gaseous GeCl3(OEt), name: trichloro(ethoxy)germane by binary-encounter-Bethe (BEB) theory on Hartree-Fock orbitals with an ωB97M-V threshold (remark: not checked against measurements) -> total electron-impact ionization cross section at 100 eV 17.3 Å², total electron-impact ionization cross section at 200 eV 13.8 Å², total electron-impact ionization cross section at 500 eV 8.06 Å², total electron-impact ionization cross section at 1000 eV 4.88 Å²
beta-N₄Si₃, Laᵢ center, ground-state configuration along the migration path by r²SCAN (remark: not checked against measurements) -> relaxation volume at charge +3, Fermi level at the top of the valence band 9.5 Å3, relaxation volume for q = +3, E_F at the CBM 16.4 Å3
1.85 at.% As-substituted Si (Fd-3m, impurity density 9.2×10²⁰ cm⁻³), periodically doped with neutral impurities, r2SCAN cell parameters from before doping, excluding SOC by r²SCAN (remark: not checked against measurements) -> height of the Fermi level above the conduction band bottom for rigid-band doping of the pure crystal to the same free-electron density 0.260 eV, D(E_F) for rigid bands of the pure host at matched electron density 6.4e+21 per eV per cm³
α-GaN, Na_Ga center, charge +1, spin 3/2, about C3v symmetry, nucleus: N with 3 Ga at 1.90 to 1.91 Å and 1 Na at 2.22 Å, 3.55 Å from the atom with the most spin by HSE06 -> net p-electron spin within the atom's projector augmented-wave sphere 0.170 electrons
CH₃CH adsorbed on Si-terminated t-MoSi₂(112) by optB88-vdW//rev-vdW-DF2 (remark: the same calculation in rev-vdW-DF2 missed its lab check) -> formation energy w.r.t. CH₄(g) + H₂(g) 1.14 eV
unpassivated monoclinic WO₃(001) surface, reaction MoO2Cl2 → MoO2Cl* + Cl* (dissociative adsorption), surface cell area 1.08 nm² by transition-state theory on HSE06-D3(BJ)//r2SCAN+rVV10 (remark: r2SCAN+rVV10 missed its lab check on barriers) -> log rate (base 10, s⁻¹ per free site) with the gas at 1 Torr as the initial state, at 200 °C 3.8, log rate (base 10, s⁻¹ per free site) with the gas at 1 Torr as the initial state, at 300 °C 3.0, log rate (base 10, s⁻¹ per free site) with the gas at 1 Torr as the initial state, at 400 °C 2.4, lg(k/s⁻¹), adsorbed state → TS, at 100 °C 4.9, lg(k/s⁻¹), adsorbed state → TS, at 200 °C 6.3, lg(k/s⁻¹), adsorbed state → TS, at 300 °C 7.2
pristine Cu(111), reaction Mo(cht)(CO)3 → C10H7MoO3* + H* (by C-H scission; Mo(cht)(CO)3 = tricarbonyl(cycloheptatriene)molybdenum), 10 Pa gas pressure, 0.88 nm² cell by transition-state theory on rev-vdW-DF2//r2SCAN+rVV10 (remark: this method missed its lab check on sticking probabilities; crowded by its periodic images; the adsorbed molecule has a nearly broken bond) -> Arrhenius parameter E_a for the rate constant from the adsorbed state at 250 °C 0.61 eV, log10 of the first-order rate constant for reaction of the adsorbed species, in s⁻¹, at 250 °C 7.5
B-doped SiGe (F-43m, 7.3×10²⁰ cm⁻³, 3.12% of Ge sites substituted), ordered alloy supercell, periodic charge-neutral doping, pristine r2SCAN lattice constants by r²SCAN (remark: not checked against measurements) -> Δ(E_V − E_F) due to SOC for the undoped host with rigid bands at the same hole concentration p 0.055 eV
amorphous SiO₂ film surface with an areal OH density of 4.1/nm², reaction [C7H17NO2Si]H* + Ru(EtCp)2 → [C7H17NO2Si]Ru(EtCp)* + EtCpH (Ru(EtCp)2 = bis(ethylcyclopentadienyl)ruthenium) at a full inhibitor layer of (3-aminopropyl)triethoxysilane (bound by APTES + H* → SiC7H18NO2* + C2H6O; 1.4 per nm²), 1.45 nm² surface unit cell by HSE06-D3(BJ)//r2SCAN+rVV10 (remark: not checked against measurements; one patch of a glass that a learned potential made; the separated products may be too high; the slab has a lower form) -> overall energy change of reaction from isolated reactants to isolated products 2.60 eV
Rh(CH2CHCH2)3 adsorbed on Al/Rh-terminated RhAl(110) by detailed balance with unit sticking on r2SCAN+rVV10//rev-vdW-DF2 (remark: the same calculation in rev-vdW-DF2 missed its lab check on binding energies) -> lg(k_des/s⁻¹) at T = 200 °C 6.7, lg(k_des/s⁻¹) at T = 300 °C 8.5, lg(k_des/s⁻¹) at T = 400 °C 9.8
Ne + Sc system (two neutral atoms in free space), zero of energy at infinitely separated atoms, lowest electronic state obtained by scalar-relativistic LDA (remark: not checked against measurements) -> two-body interaction energy at 0.9 Å separation 67.62 eV, two-body interaction energy at 1 Å separation 45.51 eV, two-body interaction energy at 1.1 Å separation 30.26 eV, two-body interaction energy at 1.2 Å separation 19.62 eV, two-body interaction energy at 1.3 Å separation 12.43 eV, two-body interaction energy at 1.4 Å separation 7.715 eV
an isolated pair of neutral O and Fe atoms, lowest electronic state found, head-on collision, by centre-of-mass energy by scalar-relativistic LDA (remark: not checked against measurements) -> closest-approach distance at 1000 eV 0.3747 Å, closest-approach distance at 3000 eV 0.2332 Å